First-principles data

When perovskite-type CaTiO3 co-doped on the Ti sublattice with 1 Zn and 2 Ta per 8 formula units (lowest-energy configuration found, zero stress, space group P1, pseudocubic axes with a ≤ b ≤ c) is calculated with r2SCAN+rVV10 (remark: not checked against measurements; includes local shifts around the defects), the mean polar off-centring of titanium along the a axis is 0.019 Å, the mean polar displacement Δ_Ti along b is 0.010 Å and the average c-axis polar displacement of titanium atoms is 0.045 Å.
We ran LDA on perovskite SrTiO3 with 3 Sr replaced by Nd and 3 Ti by Al in a supercell of 8 formula units (single quasirandom supercell with P1 symmetry at zero stress, pseudocubic axes a, b, c from shortest to longest) (remark: not checked against measurements; omits the quantum motion that keeps real SrTiO3 non-polar; includes local shifts around the defects) and found that its mean polar off-centring of titanium along the a axis is 0.000 Å, its mean polar displacement Δ_Ti along b is 0.004 Å and its average c-axis polar displacement of titanium atoms is 0.007 Å.
We ran r2SCAN+rVV10 on B/Ta co-substituted anatase TiO2 with 1 B and 1 Ta on the Ti sublattice per 16 f.u. (lowest-energy configuration found, zero stress, space group P1, axes of the ideal anatase cell with a ≤ b) (remark: not checked against measurements; includes local shifts around the defects) and found that its mean polar off-centring of titanium along the a axis is 0.011 Å, its mean polar displacement Δ_Ti along b is 0.009 Å and its average c-axis polar displacement of titanium atoms is 0.004 Å.
When Ca-substituted Ruddlesden-Popper Sr5Ti4O13 (2 Ca on Sr sites per 2 f.u.) (lowest arrangement found, stress-free, space group Cc, the ideal Ruddlesden-Popper cell's axes a ≤ b) is calculated with PBEsol (remark: not checked against measurements; includes local shifts around the defects), the mean polar off-centring of titanium along the a axis is 0.027 Å, the mean polar displacement Δ_Ti along b is 0.027 Å and the average c-axis polar displacement of titanium atoms is 0.004 Å.
We ran LDA on perovskite BaTiO3 with 2 Ba replaced by Ca and 2 Ti by Hf in a supercell of 8 formula units (a single stress-free quasirandom cell with Cm symmetry, pseudocubic lattice constants a ≤ b ≤ c) (remark: not checked against measurements; includes local shifts around the defects) and found that its mean polar off-centring of titanium along the a axis is 0.021 Å, its mean polar displacement Δ_Ti along b is 0.021 Å and its average c-axis polar displacement of titanium atoms is 0.200 Å.
When PbTiO3 perovskite (Pm phase, (110) thin film with -2% in-plane biaxial strain, axes apc ≤ bpc) is calculated with LDA (remark: not checked against measurements; one mode may be slightly unstable), the mean polar off-centring of titanium along the a axis is 0.138 Å, the mean polar displacement Δ_Ti along b is 0.178 Å and the average c-axis polar displacement of titanium atoms is 0.000 Å.
We ran PBEsol on a (111) superlattice of perovskite SrTiO3 and BaZrO3 (2 and 2 cation planes in turn, stress-free, space group P1, pseudocubic axes a ≤ b ≤ c) (remark: not checked against measurements; functionals disagree on how polar it is; omits the quantum motion that keeps real SrTiO3 non-polar) and found that its mean polar off-centring of titanium along the a axis is 0.051 Å, its mean polar displacement Δ_Ti along b is 0.029 Å and its average c-axis polar displacement of titanium atoms is 0.009 Å.
We ran r2SCAN+rVV10 on perovskite CaTiO3 with 1 La for Ca and 1 Na for Ca in 8 formula units (lowest arrangement found, stress-free, space group Pm, pseudocubic axes a ≤ b ≤ c) (remark: not checked against measurements; the perovskite cell's tilts and polarity may come from its cation order; includes local shifts around the defects) and found that its mean polar off-centring of titanium along the a axis is 0.000 Å, its mean polar displacement Δ_Ti along b is 0.002 Å and its average c-axis polar displacement of titanium atoms is 0.074 Å.
We ran PBEsol on Y/V co-substituted anatase TiO2 with 1 Y and 1 V on the Ti sublattice per 16 f.u. (lowest-energy configuration found, zero stress, space group P1, axes of the ideal anatase cell with a ≤ b) (remark: not checked against measurements; includes local shifts around the defects) and found that its mean polar off-centring of titanium along the a axis is 0.004 Å, its mean polar displacement Δ_Ti along b is 0.015 Å and its average c-axis polar displacement of titanium atoms is 0.032 Å.
We ran PBEsol on perovskite-type CaTiO3 co-doped on the Ca sublattice with 1 Bi and 1 Na per 8 formula units (Pm-symmetry configuration, lowest in energy of those found, stress σ = 0, pseudocubic directions with c ≥ b ≥ a) (remark: not checked against measurements; the perovskite cell's tilts and polarity may come from its cation order; includes local shifts around the defects) and found that its mean polar off-centring of titanium along the a axis is 0.000 Å, its mean polar displacement Δ_Ti along b is 0.029 Å and its average c-axis polar displacement of titanium atoms is 0.068 Å.
We ran r2SCAN+rVV10 on rutile TiO2 with 1 La for Ti and 1 P for Ti in 16 formula units (lowest arrangement found, stress-free, space group P1, the ideal rutile cell's axes a ≤ b) (remark: not checked against measurements; the rutile cell is partly reconstructed; the rutile cell can't hold a distortion that may lower it; undoped rutile TiO2 comes out much too soft; includes local shifts around the defects) and found that its mean polar off-centring of titanium along the a axis is 0.056 Å, its mean polar displacement Δ_Ti along b is 0.076 Å and its average c-axis polar displacement of titanium atoms is 0.078 Å.
When perovskite BaTiO3 with 1 K for Ba and 1 Ta for Ti per 8 formula units (a single stress-free quasirandom cell with Cm symmetry, pseudocubic lattice constants a ≤ b ≤ c) is calculated with LDA (remark: not checked against measurements; includes local shifts around the defects), the mean polar off-centring of titanium along the a axis is 0.075 Å, the mean polar displacement Δ_Ti along b is 0.075 Å and the average c-axis polar displacement of titanium atoms is 0.084 Å.